{"formula": "Cu5AgSe", "sg": "P4/mmm", "xc": "PBEsol", "ΔEf [eV atom⁻¹]": 0.09}
{"formula": "MoTi3Si4C8", "sg": "R3m, #160", "xc": "PBEsol", "ΔEf [eV atom⁻¹]": -0.02}
{"formula": "Bi3Ag4Ca4Sb", "sg": "I4mm, #107", "xc": "PBEsol", "ΔEf [eV atom⁻¹]": -0.60}
{"formula": "Hf4O", "sg": "Pm-3m, #221", "xc": "SCAN+rVV10", "ΔEf [eV atom⁻¹]": -1.18}
{"formula": "PbAlBa6Sb", "sg": "P-6, #174", "xc": "PET-OMat-S (machine-learned potential)", "ΔEf [eV atom⁻¹]": -0.49}
{"formula": "SnMg2S4", "sg": "Cmc21, #36", "xc": "rSCAN", "remark": "doubtful: it includes the strain energy of another functional's geometry", "ΔEf [eV atom⁻¹]": -1.09}
{"formula": "InNi4Cu", "sg": "P-6m2, #187", "xc": "SevenNet-l3i5 (machine-learned potential)", "ΔEf [eV atom⁻¹]": 0.06}
{"formula": "TiS5", "sg": "Cmcm, #63", "xc": "r2SCAN", "remark": "doubtful: it includes the strain energy of another functional's geometry", "ΔEf [eV atom⁻¹]": -0.66}
{"formula": "CuAsSe", "sg": "P21/m, #11", "xc": "r2SCAN", "remark": "doubtful: the cell's symmetry or starting geometry may have kept it from a lower structure", "ΔEf [eV atom⁻¹]": 0.00}
{"formula": "NbWTa2Te8", "sg": "Pmm2", "xc": "MS0", "remark": "doubtful: it includes the strain energy of another functional's geometry", "ΔEf [eV atom⁻¹]": -0.27}
{"formula": "ScNi2Ga7", "sg": "I4/mmm", "xc": "SevenNet-0 (machine-learned potential)", "ΔEf [eV atom⁻¹]": -0.42}
{"formula": "ZrHf2O", "sg": "Cc, #9", "xc": "LDA", "remark": "doubtful: it includes the strain energy of another functional's geometry", "ΔEf [eV atom⁻¹]": -1.60}